| formula | space group | case | measured | method | remark | result |
|---|---|---|---|---|---|---|
| Ce2Ho3Pa3O16 | Im-3m | - | - | hybrid DFT (HSE06) | - | volume per atom 12.8 A^3/atom |
| Al2TeO6 | Pnma | (101) surface | - | DFT (r2SCAN) | - | IP 8.03 eV |
| Zr₃HfLiNaN₆(21̄1̄4) surface | P3₁12, #151 | - | - | DFT (r2SCAN) | - | γ_surf 1.16 J/m² |
| Mg6MnVO8 | Fm-3m | - | - | r²SCAN+U | - | volumetric mass density 4.07 g/cm^3; energy relative to competing phases 42 meV atom⁻¹ |
| Al₂Ir₄Nb₃Sb₃ | P4̄3m, #215 | - | - | r²SCAN+rVV10 | - | volume per atom 19.1 A^3/atom |
| In3Ga8CmF36 | P321 | - | - | DFT (r2SCAN) | - | G 32 GPa; Young's modulus 71 GPa |
| In₂Ca₅Te₆ | R3̄m, #166 | - | - | DFT (r2SCAN) | - | G 19 GPa; Young's modulus 46 GPa |
| ErCsS₂ | P6₃/mmc, #194 | Ba substitutional on Cs (BaCs) | - | a hydrogen-like model (on r²SCAN+rVV10's band mass) | a hydrogen-like estimate; 4f levels left out | min(E_T − E_V, E_C − E_T) for the deepest defect level in HSE06 0.05 eV; dopant donor ionisation energy from the conduction-band edge calculated with HSE06 0.05 eV |
| strontium selenite | P2₁/c, #14 | - | - | r²SCAN+rVV10 | - | volumetric mass density 4.56 g/cm^3; energy relative to competing phases 10 meV atom⁻¹; E_coh 4.74 eV atom⁻¹ |
| Si₃P₄ | I4̄2m, #121 | - | - | DFT (r2SCAN) | - | magnetization M 0.00 μB per atom |
| HfZrO4 | P-4m2 | O vacancy | - | the study of a defect in DD-RSH-CAM (with r²SCAN's lattice and size correction) | - | donor level below the CBM (DD-RSH-CAM) 1.68 eV |
| SnGa₂ZnAs₂P₂ | C2, #5 | - | - | r²SCAN+rVV10 | - | volume per atom 22.4 A^3/atom |
| WZr₂HfC₄ | R3̄m, #166 | - | - | DFT (r2SCAN) | - | volume per atom 12.1 A^3/atom |
| Mo₆Ga₂N₉ | P6̄2m, #189 | - | - | the RPA on the rivals' mixture (on r²SCAN's orbitals) | - | RPA energy with respect to decomposition products 195 meV atom⁻¹ |
| LiNbF6 | P-31c | - | - | G₀W₀@r²SCAN (with r²SCAN's spin-orbit coupling added) | - | smallest direct bandgap in single-shot GW (G₀W₀) with spin–orbit effects 9.99 eV; calculated energy of the minimum direct gap above E_g in G₀W₀ with SO coupling 0.04 eV |
| RhAg₇P₈N₁₆(111) surface | P2, #3 | - | - | DFT (r2SCAN) | may be polar | γ_surf 1.37 J/m² |
| V₂Ba₄O₈Te(111) surface | I4̄2d, #122 | - | - | DFT (r2SCAN) | perhaps lowered by a distortion | γ_surf 0.51 J/m² |
| CaO | Cmcm | - | - | DFT (r2SCAN) | - | CB to CB+1 separation ΔE at the CBM k-point 1.74 eV; minimum energy spacing between the highest and second-highest valence bands near the band edge 0.09 eV; lowest hole effective mass in any crystal direction 0.43 m_0; maximum eigenvalue of the hole effective-mass tensor 3.67 m_0; energy separation between the VBM and the opposite-spin valence band edge 0.00 eV; energy separation to the next band at the valence band maximum 0.44 eV |
| copper indium diselenide | P2/m, #10 | - | - | r²SCAN+rVV10 | - | average surface energy γ_avg of the Wulff particle 0.28 J/m²; surface area fraction of the dominant form on the equilibrium crystal shape 51 %; equilibrium crystal shape (ECS) flatness 1.77; elongation of the Wulff shape 1.68; Wadell sphericity of the Wulff polyhedron 0.76; formation energy of a 5-nanometer particle -0.381 eV atom⁻¹ |
| In₁₅PbO₂₄ | P1, #1 | no spin | - | hybrid DFT (HSE06) | - | formation energy from the elements -1.57 eV atom⁻¹ |
| SrCs₂I₄(110) surface | Pbam, #55 | - | - | DFT (r2SCAN) | - | γ_surf 0.15 J/m² |
| Ti₁₁ZrO₂₄ | Cm, #8 | - | - | DFT (r2SCAN) | - | compression modulus 194 GPa |
| Rb2GdScO4 | Pbcm | - | - | DFT (r2SCAN) | - | largest atomic magnetic moment 6.85 μ_B; spontaneous magnetization 0.00 T; FM stabilisation energy against the most favourable competing order -2 meV per magnetic atom |
| ZnCa₃O₄ | P1̄, #2 | - | - | DFT (r2SCAN) | - | volume per atom 13.3 A^3/atom |
| CdZn2Sn3N6 | I-42d | (118) surface | - | r²SCAN+rVV10 | may be polar | γ_surf 2.05 J/m² |
| W₉Ta₂N₁₈ | P6̄2m, #189 | - | - | DFT (r2SCAN) | - | compression modulus 291 GPa |
| Y₄AlO₁₀As(201̄) surface | Cc, #9 | - | - | DFT (r2SCAN) | - | γ_surf 1.14 J/m² |
| thortveitite-type indium germanate | - | - | band gap = 4.43 eV | hybrid DFT (HSE06) | - | calculated direct band gap 3.90 eV; calculated E_g (with SOC) 3.87 eV |
| Al₂ZnNb | P4/mmm, #123 | compare: mixture | - | DFT (LDA) | - | volume V calculated within the local density approximation (LDA) 14.74 A^3/atom; LDA formation energy -0.308 eV atom⁻¹ |
| Ga₆CuNi₃ | P3m1, #156 | He at an interstitial site (Heᵢ) | - | DFT (r2SCAN) | in a cell of 30 atoms | binding energy E_b of one inserted He atom -1.33 eV; relaxation volume Ω_rel of an interstitial helium atom 5.3 Å3 |
| B2O3 | I4/mcm | - | - | r²SCAN+rVV10 | - | energy gain upon hole self-trapping 0.59 eV; hole polaron level depth (ε_pol − E_VBM) 1.35 eV |
| In₂Zr₆N | Fm3̄m, #225 | - | - | DFT (r2SCAN) | the magnetic order is undecided | magnetization M 0.11 μB per atom |